DFT results

According to PBEsol on r²SCAN geometries, Ni migration by the vacancy mechanism in RuSi (space group Pm-3m) (on Si's site, paired with a vacancy of Si) (remark: not checked against measurements; activation energies built on it missed their lab check) has a migration barrier (in all three dimensions) of 2.99 eV and a top of the highest hop in which the guest moves (above the lowest guest-vacancy pair) of 2.99 eV.
According to optB86b-vdW on r²SCAN geometries, diffusion of interstitial Mo in iridium oxide (space group P4$_{2}$/mnm) (remark: not checked against measurements) has a migration barrier (along [001]) of 0.49 eV, a migration barrier (in all three dimensions) of 1.12 eV and a solution energy at the highest saddle (against bulk Mo) of 2.89 eV.